Relaxed structures from a DFT study of CH3OH adsorbed on Mo(321) precovered with 6.3 Br per nm²

They can include metastable forms and reference structures, such as a clean host or a free molecule. Learned potentials proposed many of the starting structures, and made any amorphous part.

A slab (Br7CH4Mo66O), relaxed in rev-vdW-DF2 with the first 30 atoms held:
79
Lattice="9.9571 0 0 -1.9914 11.1768 0 0 0 25" pbc="T T F"
Mo 0 0 6
Mo 7.966 1.863 6
Mo 5.974 3.726 6
Mo 3.983 5.588 6
Mo 1.991 7.451 6
Mo 0 9.314 6
Mo 2.987 0.532 6.841
Mo 0.996 2.395 6.841
Mo 8.961 4.258 6.841
Mo 6.97 6.121 6.841
Mo 4.978 7.983 6.841
Mo 2.987 9.846 6.841
Mo 5.974 1.065 7.683
Mo 3.983 2.927 7.683
Mo 1.991 4.79 7.683
Mo 0 6.653 7.683
Mo 7.966 8.516 7.683
Mo 5.974 10.379 7.683
Mo 8.961 1.597 8.525
Mo 6.97 3.46 8.525
Mo 4.978 5.322 8.525
Mo 2.987 7.185 8.525
Mo 0.996 9.048 8.525
Mo -0.996 10.911 8.525
Mo 3.983 0.266 9.366
Mo 1.991 2.129 9.366
Mo 0 3.992 9.366
Mo 7.966 5.854 9.366
Mo 5.974 7.717 9.366
Mo 3.983 9.58 9.366
Mo 6.997 0.805 10.233
Mo 5.007 2.659 10.219
Mo 3.01 4.513 10.209
Mo 1.015 6.395 10.199
Mo -0.988 8.258 10.225
Mo 6.984 10.114 10.21
Mo 4.01 6.899 11.022
Mo 0.049 1.313 11.074
Mo 8.02 3.186 11.078
Mo 6.02 5.038 11.062
Mo 2.019 8.774 11.058
Mo 0.03 10.63 11.076
Mo 6.963 7.46 11.846
Mo 3.021 1.836 11.919
Mo 1.037 3.739 11.866
Mo -0.969 5.58 11.903
Mo 4.991 9.302 11.917
Mo 3.01 11.171 11.853
Mo 7.981 0.485 12.734
Mo 3.99 4.226 12.743
Mo 1.991 6.092 12.707
Mo -0.004 7.919 12.713
Mo 6.02 2.332 12.784
Mo 7.951 9.785 12.802
Mo 0.992 1.215 13.488
Mo 9.019 2.936 13.509
Mo 7.008 4.899 13.485
Mo 4.976 6.644 13.494
Mo 2.977 8.491 13.455
Mo 0.989 10.347 13.569
Mo 4.037 1.511 14.279
Mo 2.067 3.537 14.343
Mo 0.084 5.319 14.33
Mo 7.884 7.136 14.33
Mo 5.966 9.009 14.304
Mo 3.856 10.894 14.314
H 2.699 5.963 15.302
Br -1.07 10.535 15.284
Br 7.067 3.094 15.359
O 2.129 5.315 15.814
Br 2.211 9.267 15.855
Br 5.633 6.988 16.073
Br 5.534 10.68 16.316
Br 3.106 2.307 16.527
Br -0.745 6.553 16.493
C 2.34 5.468 17.25
H 3.372 5.188 17.495
H 2.139 6.513 17.521
H 1.633 4.8 17.751

A slab (Br7CH4Mo66O), relaxed in rev-vdW-DF2 with the first 30 atoms held:
79
Lattice="9.9571 0 0 -1.9914 11.1768 0 0 0 25" pbc="T T F"
Mo 0 0 6
Mo 7.966 1.863 6
Mo 5.974 3.726 6
Mo 3.983 5.588 6
Mo 1.991 7.451 6
Mo 0 9.314 6
Mo 2.987 0.532 6.841
Mo 0.996 2.395 6.841
Mo 8.961 4.258 6.841
Mo 6.97 6.121 6.841
Mo 4.978 7.983 6.841
Mo 2.987 9.846 6.841
Mo 5.974 1.065 7.683
Mo 3.983 2.927 7.683
Mo 1.991 4.79 7.683
Mo 0 6.653 7.683
Mo 7.966 8.516 7.683
Mo 5.974 10.379 7.683
Mo 8.961 1.597 8.525
Mo 6.97 3.46 8.525
Mo 4.978 5.322 8.525
Mo 2.987 7.185 8.525
Mo 0.996 9.048 8.525
Mo -0.996 10.911 8.525
Mo 3.983 0.266 9.366
Mo 1.991 2.129 9.366
Mo 0 3.992 9.366
Mo 7.966 5.854 9.366
Mo 5.974 7.717 9.366
Mo 3.983 9.58 9.366
Mo 6.992 0.8 10.22
Mo 4.995 2.662 10.212
Mo 3.006 4.529 10.232
Mo 1.016 6.377 10.211
Mo -0.967 8.25 10.222
Mo 6.994 10.119 10.203
Mo 7.994 3.174 11.037
Mo 0.031 10.649 11.044
Mo 0.044 1.319 11.067
Mo 6.011 5.036 11.073
Mo 4.018 6.909 11.07
Mo 2.039 8.758 11.057
Mo 6.997 7.444 11.84
Mo 4.991 0.012 11.853
Mo 3.007 1.853 11.918
Mo 0.999 3.709 11.882
Mo -0.973 5.593 11.915
Mo 5.013 9.296 11.901
Mo 8.002 0.508 12.73
Mo 3.999 4.192 12.727
Mo 0.031 8.001 12.724
Mo 7.995 9.807 12.728
Mo 5.979 2.342 12.786
Mo 1.983 6.067 12.791
Mo 8.974 2.945 13.492
Mo 6.987 4.764 13.466
Mo 3.038 8.634 13.479
Mo 1.051 10.403 13.466
Mo 1.004 1.075 13.563
Mo 4.99 6.626 13.566
Mo 4.019 1.597 14.32
Mo 1.931 3.404 14.334
Mo 0 5.361 14.283
Mo 7.885 7.233 14.29
Mo 6.045 9.009 14.255
Mo 4.006 10.888 14.325
Br 2.949 6.806 15.294
H 7.472 11.15 15.533
O 0.396 0.391 15.608
Br 6.266 5.654 15.838
Br 1.915 10.691 16.047
Br -0.228 3.451 16.081
Br -0.382 7.14 16.265
Br 3.537 3.13 16.387
Br 5.463 10.181 16.485
C 0.815 0.357 16.99
H 1.663 1.04 17.097
H -0.88 10.509 17.261
H -0.016 0.694 17.625

A slab (Br7CH4Mo66O), relaxed in rev-vdW-DF2 with the first 30 atoms held:
79
Lattice="9.9571 0 0 -1.9914 11.1768 0 0 0 25" pbc="T T F"
Mo 0 0 6
Mo 7.966 1.863 6
Mo 5.974 3.726 6
Mo 3.983 5.588 6
Mo 1.991 7.451 6
Mo 0 9.314 6
Mo 2.987 0.532 6.841
Mo 0.996 2.395 6.841
Mo 8.961 4.258 6.841
Mo 6.97 6.121 6.841
Mo 4.978 7.983 6.841
Mo 2.987 9.846 6.841
Mo 5.974 1.065 7.683
Mo 3.983 2.927 7.683
Mo 1.991 4.79 7.683
Mo 0 6.653 7.683
Mo 7.966 8.516 7.683
Mo 5.974 10.379 7.683
Mo 8.961 1.597 8.525
Mo 6.97 3.46 8.525
Mo 4.978 5.322 8.525
Mo 2.987 7.185 8.525
Mo 0.996 9.048 8.525
Mo -0.996 10.911 8.525
Mo 3.983 0.266 9.366
Mo 1.991 2.129 9.366
Mo 0 3.992 9.366
Mo 7.966 5.854 9.366
Mo 5.974 7.717 9.366
Mo 3.983 9.58 9.366
Mo 6.985 0.797 10.208
Mo 5.001 2.668 10.233
Mo 3.018 4.523 10.209
Mo 1.018 6.385 10.216
Mo -0.976 8.253 10.205
Mo 6.983 10.122 10.226
Mo 2.016 8.759 11.029
Mo 0.03 1.316 11.072
Mo 8.017 3.172 11.063
Mo 6.027 5.047 11.074
Mo 4.026 6.899 11.065
Mo 0.032 10.63 11.064
Mo 4.97 9.321 11.847
Mo 3.005 1.864 11.863
Mo 1.05 3.69 11.892
Mo -0.959 5.6 11.866
Mo 6.994 7.444 11.908
Mo 3.004 11.161 11.912
Mo 5.995 2.354 12.724
Mo 2.028 6.08 12.728
Mo 7.971 9.773 12.713
Mo 7.959 0.472 12.804
Mo 4.006 4.197 12.799
Mo -0.005 7.957 12.777
Mo 8.969 3.067 13.493
Mo 6.99 4.781 13.485
Mo 5.021 6.762 13.488
Mo 2.99 8.517 13.492
Mo 0.989 10.351 13.46
Mo 0.998 1.059 13.562
Mo 0.028 5.308 14.202
Mo 3.877 1.583 14.288
Mo 5.909 8.996 14.323
Mo 3.977 10.881 14.302
Mo 2.053 3.398 14.357
Mo 8.043 7.195 14.373
Br 8.9 1.245 15.296
Br 5.09 4.962 15.371
Br 2.24 0.029 15.846
Br 3.716 8.863 16.067
Br 5.566 1.379 16.309
Br 7.412 8.774 16.4
O 1.683 3.618 16.517
Br -0.665 5.916 16.598
H 0.896 4.189 16.701
H 3.418 2.987 17.427
C 2.599 3.68 17.643
H 2.986 4.702 17.76
H 2.066 3.361 18.548

A slab (Br7CH4Mo66O), relaxed in rev-vdW-DF2 with the first 30 atoms held:
79
Lattice="9.9571 0 0 -1.9914 11.1768 0 0 0 25" pbc="T T F"
Mo 0 0 6
Mo 7.966 1.863 6
Mo 5.974 3.726 6
Mo 3.983 5.588 6
Mo 1.991 7.451 6
Mo 0 9.314 6
Mo 2.987 0.532 6.841
Mo 0.996 2.395 6.841
Mo 8.961 4.258 6.841
Mo 6.97 6.121 6.841
Mo 4.978 7.983 6.841
Mo 2.987 9.846 6.841
Mo 5.974 1.065 7.683
Mo 3.983 2.927 7.683
Mo 1.991 4.79 7.683
Mo 0 6.653 7.683
Mo 7.966 8.516 7.683
Mo 5.974 10.379 7.683
Mo 8.961 1.597 8.525
Mo 6.97 3.46 8.525
Mo 4.978 5.322 8.525
Mo 2.987 7.185 8.525
Mo 0.996 9.048 8.525
Mo -0.996 10.911 8.525
Mo 3.983 0.266 9.366
Mo 1.991 2.129 9.366
Mo 0 3.992 9.366
Mo 7.966 5.854 9.366
Mo 5.974 7.717 9.366
Mo 3.983 9.58 9.366
Mo 6.996 0.809 10.229
Mo 5.002 2.658 10.211
Mo 3.011 4.51 10.218
Mo 1.016 6.385 10.204
Mo -0.982 8.249 10.224
Mo 6.986 10.124 10.209
Mo 4.011 6.902 11.027
Mo 0.022 10.636 11.036
Mo 0.045 1.32 11.089
Mo 8.012 3.196 11.075
Mo 6.02 5.036 11.062
Mo 2.023 8.763 11.052
Mo 6.965 7.467 11.839
Mo 2.998 11.171 11.846
Mo 3.014 1.855 11.915
Mo 1.028 3.715 11.905
Mo -0.963 5.581 11.916
Mo 4.982 9.3 11.913
Mo 7.982 0.485 12.729
Mo 4.005 4.257 12.748
Mo 1.992 6.087 12.71
Mo -0.002 7.953 12.719
Mo 6.005 2.338 12.784
Mo 7.954 9.802 12.777
Mo 1.038 1.029 13.503
Mo 7.019 4.918 13.476
Mo 4.973 6.668 13.5
Mo 2.973 8.497 13.473
Mo 0.988 10.408 13.482
Mo 8.992 2.948 13.57
Mo 4.051 1.516 14.285
Mo 2.026 3.523 14.324
Mo 7.895 7.175 14.336
Mo 5.993 9.05 14.302
Mo 3.881 10.876 14.303
Mo 0.073 5.362 14.351
Br 6.916 3.13 15.308
H 2.694 5.947 15.258
Br 0.225 1.942 15.816
O 2.077 5.339 15.772
Br 1.983 9.392 15.794
Br 5.656 7.018 16.065
Br 5.508 10.638 16.341
Br 3.588 2.514 16.539
Br -0.774 6.568 16.515
C 2.279 5.505 17.21
H 3.324 5.272 17.448
H 2.031 6.539 17.48
H 1.606 4.801 17.71

A slab (Br7CH4Mo66O), relaxed in rev-vdW-DF2 with the first 30 atoms held:
79
Lattice="9.9571 0 0 -1.9914 11.1768 0 0 0 25" pbc="T T F"
Mo 0 0 6
Mo 7.966 1.863 6
Mo 5.974 3.726 6
Mo 3.983 5.588 6
Mo 1.991 7.451 6
Mo 0 9.314 6
Mo 2.987 0.532 6.841
Mo 0.996 2.395 6.841
Mo 8.961 4.258 6.841
Mo 6.97 6.121 6.841
Mo 4.978 7.983 6.841
Mo 2.987 9.846 6.841
Mo 5.974 1.065 7.683
Mo 3.983 2.927 7.683
Mo 1.991 4.79 7.683
Mo 0 6.653 7.683
Mo 7.966 8.516 7.683
Mo 5.974 10.379 7.683
Mo 8.961 1.597 8.525
Mo 6.97 3.46 8.525
Mo 4.978 5.322 8.525
Mo 2.987 7.185 8.525
Mo 0.996 9.048 8.525
Mo -0.996 10.911 8.525
Mo 3.983 0.266 9.366
Mo 1.991 2.129 9.366
Mo 0 3.992 9.366
Mo 7.966 5.854 9.366
Mo 5.974 7.717 9.366
Mo 3.983 9.58 9.366
Mo 6.983 0.803 10.204
Mo 4.992 2.664 10.234
Mo 3.007 4.525 10.22
Mo 1.023 6.381 10.219
Mo -0.97 8.252 10.204
Mo 6.983 10.117 10.214
Mo 0.027 1.321 11.069
Mo 8.017 3.175 11.057
Mo 6.02 5.032 11.071
Mo 4.031 6.898 11.078
Mo 2.03 8.757 11.061
Mo 0.03 10.637 11.055
Mo 4.98 9.325 11.824
Mo 2.998 1.856 11.868
Mo 1.045 3.698 11.93
Mo -0.958 5.601 11.867
Mo 6.988 7.433 11.906
Mo 3.007 11.154 11.911
Mo 5.982 2.344 12.725
Mo 2.045 6.072 12.742
Mo -0.023 7.965 12.733
Mo 7.946 9.773 12.71
Mo 7.965 0.486 12.774
Mo 4.016 4.177 12.809
Mo 8.95 3.068 13.493
Mo 7.005 4.769 13.472
Mo 5.042 6.796 13.486
Mo 2.963 8.55 13.526
Mo 0.983 10.347 13.467
Mo 0.989 1.044 13.567
Mo 3.877 1.57 14.308
Mo -0.039 5.382 14.254
Mo 5.962 9.046 14.298
Mo 4.02 10.805 14.284
Mo 2.05 3.331 14.359
Mo 8.02 7.181 14.362
Br 8.872 1.248 15.298
Br 5.09 4.908 15.321
Br 2.043 6.89 15.421
Br 0.166 11.133 15.834
Br 5.503 1.053 16.386
O 1.568 3.569 16.497
Br 7.192 8.654 16.48
Br 8.829 5.543 16.626
H 0.729 4.061 16.683
H 3.326 3.037 17.421
C 2.477 3.7 17.621
H 2.821 4.741 17.711
H 1.96 3.38 18.535
